First-principles data

Compound  Symmetry  Case  Functional  Remark  Result
L12 Ag3In  -  averaged over orientations, single crystal with fully diffuse surfaces  RPBE + a Boltzmann size-effect model  not checked against measurements; its bulk resistivity comes from a calculation that missed its lab check  resistivity at 295 K for a film thickness of 5 nm 15.9 uOhm cm; resistivity at 295 K for a film thickness of 10 nm 11.6 uOhm cm; resistivity at 295 K for a film thickness of 20 nm 9.18 uOhm cm; resistivity at 295 K for a film thickness of 50 nm 7.73 uOhm cm
Pt5AgSi  P4/mmm, tetragonal  (111) top surface, current along [1-10], single crystal with fully diffuse surfaces  r2SCAN + a Boltzmann size-effect model  not checked against measurements; its bulk resistivity comes from a calculation that missed its lab check  resistivity at 295 K for a film thickness of 5 nm 19.5 uOhm cm; resistivity at 295 K for a film thickness of 10 nm 16.1 uOhm cm; resistivity at 295 K for a film thickness of 20 nm 14.2 uOhm cm
ScRh3  Pm-3m  (001) top surface, current in that plane and perpendicular to [100], single crystal with fully diffuse surfaces  r2SCAN + a Boltzmann size-effect model  not checked against measurements; its bulk resistivity comes from a calculation that missed its lab check  resistivity at 295 K for a film thickness of 5 nm 22.9 uOhm cm; resistivity at 295 K for a film thickness of 10 nm 18.5 uOhm cm; resistivity at 295 K for a film thickness of 20 nm 16.2 uOhm cm
PtIn2  Fm-3m  averaged over orientations, single crystal with fully diffuse surfaces  PBEsol + a Boltzmann size-effect model  not checked against measurements; its bulk resistivity comes from a calculation that missed its lab check  resistivity at 295 K for a film thickness of 5 nm 14.1 uOhm cm; resistivity at 295 K for a film thickness of 10 nm 10.0 uOhm cm; resistivity at 295 K for a film thickness of 20 nm 7.81 uOhm cm; resistivity at 295 K for a film thickness of 50 nm 6.41 uOhm cm
B2 ScCu  -  (001) top surface, current in that plane and perpendicular to [100], single crystal with fully diffuse surfaces  r2SCAN + a Boltzmann size-effect model  not checked against measurements; its bulk resistivity comes from a calculation that missed its lab check  resistivity at 295 K for a film thickness of 5 nm 27.7 uOhm cm; resistivity at 295 K for a film thickness of 10 nm 25.2 uOhm cm; resistivity at 295 K for a film thickness of 20 nm 23.8 uOhm cm
B2 MgAg  -  (001) top surface, current along [100], single crystal with fully diffuse surfaces  r2SCAN + a Boltzmann size-effect model  not checked against measurements; its bulk resistivity comes from a calculation that missed its lab check  resistivity at 295 K for a film thickness of 5 nm 11.6 uOhm cm; resistivity at 295 K for a film thickness of 10 nm 7.89 uOhm cm; resistivity at 295 K for a film thickness of 20 nm 5.85 uOhm cm
beta-WB  Cmcm  averaged over orientations, single crystal with fully diffuse surfaces  RPBE + a Boltzmann size-effect model  not checked against measurements; its bulk resistivity comes from a calculation that missed its lab check  resistivity at 295 K for a film thickness of 5 nm 22.6 uOhm cm; resistivity at 295 K for a film thickness of 10 nm 18.8 uOhm cm; resistivity at 295 K for a film thickness of 20 nm 16.8 uOhm cm; resistivity at 295 K for a film thickness of 50 nm 15.7 uOhm cm
Au2InGa2  P63/mmc, hexagonal  (11-20) top surface, current along [1-100], single crystal with fully diffuse surfaces  r2SCAN + a Boltzmann size-effect model  not checked against measurements; its bulk resistivity comes from a calculation that missed its lab check  resistivity at 295 K for a film thickness of 5 nm 20.4 uOhm cm; resistivity at 295 K for a film thickness of 10 nm 15.1 uOhm cm; resistivity at 295 K for a film thickness of 20 nm 12.2 uOhm cm